Computed values

At the HSE06 hybrid DFT level, the (001) surface of Pb2PdCl6 (space group P21/c) (16.1 Å film) shows a mean NN distance of 2.497 Å, a separation of the film's two opposite outermost atomic planes of 14.71 Å and a smallest interatomic separation of 2.297 Å.
According to r2SCAN meta-GGA, MgYGe (0 0 1) (space group I4/mmm) (22.7 Å thick film) has a mean NN distance of 2.954 Å, a separation of the film's two opposite outermost atomic planes of 20.29 Å and a smallest interatomic separation of 2.928 Å.
At the r2SCAN meta-GGA level, CaIn₂Ge₂ (112̄0) (space group P3̄m1) (8.9 Å thick film) shows a mean NN distance of 2.780 Å, a separation of the film's two opposite outermost atomic planes of 7.147 Å and a smallest interatomic separation of 2.712 Å.
At the r2SCAN meta-GGA level, the (110) surface of Hf2Zr2VN5 (space group C2/m) (11.9 Å film) (remark: doubtful) shows a mean NN distance of 2.128 Å, a separation of the film's two opposite outermost atomic planes of 11.16 Å and a smallest interatomic separation of 1.965 Å.
According to HSE06 hybrid DFT, LaAuO (112̄0) (space group R3̄m) (10.1 Å thick film) has a mean NN distance of 2.486 Å, a separation of the film's two opposite outermost atomic planes of 8.517 Å and a smallest interatomic separation of 2.277 Å.
At the r2SCAN meta-GGA level, La₃P₂ (112̄0) (space group R3̄m) (6.2 Å thick film) shows a mean NN distance of 2.811 Å, a separation of the film's two opposite outermost atomic planes of 4.184 Å and a smallest interatomic separation of 2.749 Å.
According to r2SCAN meta-GGA, the (10-10) surface of Mg4AuZn3 (space group R-3m) (4.0 Å film) has a mean NN distance of 2.702 Å, a separation of the film's two opposite outermost atomic planes of 2.901 Å and a smallest interatomic separation of 2.647 Å.
At the r2SCAN meta-GGA level, Ta₃Al₂ (1 0 0) (space group P4/mbm) (17.3 Å thick film) shows a mean NN distance of 2.597 Å, a separation of the film's two opposite outermost atomic planes of 16.10 Å and a smallest interatomic separation of 2.467 Å.
According to HSE06 hybrid DFT, HgGa₄Sb₄Te (112̄0) (space group R3m) (6.5 Å thick film) has a mean NN distance of 2.651 Å, a separation of the film's two opposite outermost atomic planes of 4.983 Å and a smallest interatomic separation of 2.574 Å.
At the r2SCAN meta-GGA level, the (010) surface of BaZnO2 (space group Pna21) (11.0 Å film) shows a mean NN distance of 2.064 Å, a separation of the film's two opposite outermost atomic planes of 9.596 Å and a smallest interatomic separation of 1.877 Å.
At the r2SCAN meta-GGA level, Nb₂MoZn (1 1 0) (space group P4/mmm) (11.5 Å thick film) shows a mean NN distance of 2.708 Å, a separation of the film's two opposite outermost atomic planes of 9.562 Å and a smallest interatomic separation of 2.640 Å.
At the HSE06+D3 level, an ultrathin sheet of WMoS₃Se (space group Pmc2₁) (2-layer-thick film) shows a mean NN distance of 2.404 Å, a z_max − z_min of the atomic positions of 9.646 Å and an average interlayer spacing of 6.389 Å.
According to r2SCAN meta-GGA, ScRhPtIn (1 0 0) (space group I4̄m2) (10.7 Å thick film) has a mean NN distance of 2.722 Å, a separation of the film's two opposite outermost atomic planes of 9.280 Å and a smallest interatomic separation of 2.560 Å.
According to r2SCAN meta-GGA, AuAg₂Sn₄ (0 0 1) (space group C2/m) (11.0 Å thick film) has a mean NN distance of 2.815 Å, a separation of the film's two opposite outermost atomic planes of 9.059 Å and a smallest interatomic separation of 2.770 Å.
According to HSE06 hybrid DFT, the (100) surface of Tl2PtCl5Br (space group I4mm) (10.4 Å film) has a mean NN distance of 2.562 Å, a separation of the film's two opposite outermost atomic planes of 10.25 Å and a smallest interatomic separation of 2.311 Å.
At the HSE06 hybrid DFT level, RbBaBr₃ (1 0 0) (space group Pmmn) (12.2 Å thick film) shows a mean NN distance of 3.224 Å, a separation of the film's two opposite outermost atomic planes of 11.72 Å and a smallest interatomic separation of 3.128 Å.
According to HSE06+D3, a sheet of HgSe (space group Pnma) (3 layers) has a mean NN distance of 2.565 Å, a z_max − z_min of the atomic positions of 11.39 Å and an average interlayer spacing of 4.360 Å.
At the r2SCAN meta-GGA level, Ru₂CuAl₆ (1 0 0) (space group C2/m) (12.5 Å thick film) shows a mean NN distance of 2.563 Å, a separation of the film's two opposite outermost atomic planes of 11.25 Å and a smallest interatomic separation of 2.485 Å.
According to r2SCAN meta-GGA, the (101) surface of Ti5Te4 (space group I4/m) (10.3 Å film) has a mean NN distance of 2.701 Å, a separation of the film's two opposite outermost atomic planes of 9.192 Å and a smallest interatomic separation of 2.625 Å.
According to HSE06 hybrid DFT, the (110) surface of RaF2 (space group Fm-3m) (4.5 Å film) has a mean NN distance of 2.598 Å, a separation of the film's two opposite outermost atomic planes of 2.125 Å and a smallest interatomic separation of 2.598 Å.
According to r2SCAN meta-GGA, In₄AlN₃P₂ (112̄0) (space group R3m) (3.7 Å thick film) has a mean NN distance of 2.113 Å, a separation of the film's two opposite outermost atomic planes of 3.121 Å and a smallest interatomic separation of 1.788 Å.
According to r2SCAN meta-GGA, the (112̄0) facet of ruthenium trioxide (RuO₃) (space group P6₃22) (11.8 Å thick film) has a mean NN distance of 1.820 Å, a separation of the film's two opposite outermost atomic planes of 12.14 Å and a smallest interatomic separation of 1.667 Å.
At the r2SCAN meta-GGA level, the (110) surface of V3Cr5 (space group P4/mmm) (6.1 Å film) shows a mean NN distance of 2.420 Å, a separation of the film's two opposite outermost atomic planes of 4.135 Å and a smallest interatomic separation of 2.350 Å.
According to DFT (PBEsol), the (100) surface of LaFeSn3 (space group I4mm) (9.3 Å film) has a mean NN distance of 2.652 Å, a separation of the film's two opposite outermost atomic planes of 7.521 Å and a smallest interatomic separation of 2.434 Å.
According to HSE06 hybrid DFT, the (010) surface of Cd5Se3Te2 (space group R3m) (4.4 Å film) has a mean NN distance of 2.619 Å, a separation of the film's two opposite outermost atomic planes of 2.992 Å and a smallest interatomic separation of 2.576 Å.
According to r2SCAN meta-GGA, Hf₂Pt₃ (0 0 1) (space group I4/mmm) (7.3 Å thick film) has a mean NN distance of 2.792 Å, a separation of the film's two opposite outermost atomic planes of 5.886 Å and a smallest interatomic separation of 2.755 Å.
At the r2SCAN meta-GGA level, Sr₂In₃ (1 0 0) (space group Fdd2) (11.3 Å thick film) shows a mean NN distance of 3.120 Å, a separation of the film's two opposite outermost atomic planes of 9.939 Å and a smallest interatomic separation of 2.881 Å.
At the r2SCAN meta-GGA level, V₆Mo (1 0 0) (space group C2/m) (13.3 Å thick film) shows a mean NN distance of 2.488 Å, a separation of the film's two opposite outermost atomic planes of 12.05 Å and a smallest interatomic separation of 2.276 Å.
At the DFT (PBEsol) level, a (11-20) film of CeAgGe (about 9 Å thick, with Gd for the outermost Ce) shows a mean NN distance of 2.718 Å, a z_max − z_min of the atomic positions of 6.946 Å and a nearest-neighbor distance between a substituted site and the rest of the film of 2.961 Å.
At the r2SCAN meta-GGA level, RhInBi (1 1 0) (space group F4̄3m) (6.8 Å thick film) shows a mean NN distance of 2.739 Å, a separation of the film's two opposite outermost atomic planes of 4.755 Å and a smallest interatomic separation of 2.665 Å.
According to r2SCAN meta-GGA, Cd₂HgS₃ (112̄0) (space group P3m1) (4.1 Å thick film) has a mean NN distance of 2.465 Å, a separation of the film's two opposite outermost atomic planes of 2.504 Å and a smallest interatomic separation of 2.457 Å.
At the r2SCAN meta-GGA level, Mg₃Y₃Au₂Ga (101̄0) (space group P6̄2m) (19.7 Å thick film) shows a mean NN distance of 2.872 Å, a separation of the film's two opposite outermost atomic planes of 18.30 Å and a smallest interatomic separation of 2.744 Å.